titanium palladium germanide (TiPdGe) in P-6m2
functional: DFT (PBEsol)
remark: without LO-TO splitting
highest zone-center phonon: 257 cm-1

platinum nickel antimonide (PtNiSb4) in P2/m, (110)-oriented surface, d_slab = 6.3 Å
functional: WC
electron affinity: 4.50 eV